According to DFT (r2SCAN), the (010) surface of HfNiP (Pnma) (5.5 Å film) has an avg. NN distance rNN of 2.379 angstrom, an extent of the slab's atomic coordinates along the surface normal of 3.809 angstrom and a minimum nearest-neighbour distance of 2.180 angstrom.

According to DFT (r2SCAN), CaLaRh₂Sn₄ (P1̄) has a D(E) averaged from about 0.4 eV below to about 0.4 eV above EF of 0.398 states/eV per atom and a mixing energy relative to CaRhSn₂ and LaRhSn₂ in the Cmcm structure of 2.447 meV per atom.

According to MACE-MPA-0 (machine-learned potential), La₂Sc₄Ge₃O₂ (I4/mmm) has a cell volume per atom of 20.9 A^3/atom.

According to r2SCAN+rVV10, a neutral native fluorine interstitial in Tl₂VF₆ (Fm3̄m) (36-atom supercell, referenced to the pure elements) (remark: doubtful: the reference from which the result counts may be unsound) has an energy of formation of -0.17 eV.

At the DFT-PBEsol level, aluminum replacing zinc in Cu₄Zn₃ (R3̄) (Al doping level: 8.33%) shows a D(E) averaged from about 0.4 eV below to about 0.4 eV above EF of 0.266 states/eV per atom.

According to BEEF-vdW, tin replacing silicon in HfNi₂Si₂ (I4/mmm) (1 out of 10) has an energy of substitution of 2.17 eV.

According to PBEsol+DMFT, Mn₇FeAl₈ (I4/mmm) (near configuration) has a largest paramagnetic-state d-shell local moment at long times of 2.339 μ_B and a max. instantaneous d moment of 2.791 μ_B.

At the DFT-PBEsol level, TaNbO₅ (Cm) shows a transverse acoustic velocity vT in polycrystalline form of 2.231 km s⁻¹ and a ΘD (elastic) of 285.9 K.

According to DFT (r2SCAN), Na₅InO₄ (Pmmn) has a ΔEf of -1.56 eV/atom.

According to DFT (r2SCAN), HgB₂SnO₆ (R3̄) has a ΔEf of -1.95 eV/atom.

At the DFT (r2SCAN) level, the MgZn₂(001) surface (C2/c) (t_film = 7.2 Å) shows a workfunction of 3.86 eV.

According to r2SCAN+D3(BJ), tin replacing titanium in ordered TiCl₁.₅I₁.₅ (Amm2) (1 out of 8) (remark: doubtful: the cells may differ in a second way, such as a distortion that only some of them made, so their differences needn't come from the stated change) has a total spin moment per cell of 6 μ_B and a largest local magnetic moment (spin contribution) of 1.014 μ_B.

According to DFT-PBEsol, the (110) surface of RuFeAl2 (Fm-3m) (8.3 Å film) has a workfunction of 4.77 eV.

According to DFT-PBEsol, a film, in (112̄0) orientation, of IrRhZn₄Si₂ (around 8 angstroms thick, outermost iridium swapped out for ruthenium) has a workfunction of 4.82 eV.

At the DFT (r2SCAN) level, As substituting for S in MgCd2HgS4 (I-42m) (1 in 16) shows a lattice parameter along the a axis of 5.795 angstrom, a c lattice constant of 11.91 angstrom, an avg. dopant–NN distance (4 neighbors) of 2.591 angstrom and a volume change per atom of 0.767 %.

According to hybrid DFT (HSE06), ScHf₂Si₂ (P4/mbm) has a D(E) averaged from about 0.2 eV below to about 0.2 eV above EF of 0.662 states/eV per atom.